1. monoclinic HfO2, S substitutional on O adjacent to a S substitutional on O, charge +1, spin 1/2, on the O site with 3 Hf at a mean 2.08 Å and the O site with 3 Hf at a mean 2.08 Å, about C1 symmetry, nucleus: O with 4 Hf at 2.08 to 2.27 Å, 6.97 Å from the atom with the most spin: r2SCAN on HSE06 geometries (remark: this charge is never the stable one; in a test radical the isotropic part was over 25% off the all-electron value) isotropic ¹⁷O hyperfine coupling a -7.04 MHz, axial ¹⁷O hyperfine coupling b (A∥ = a + 2b) -1.72 MHz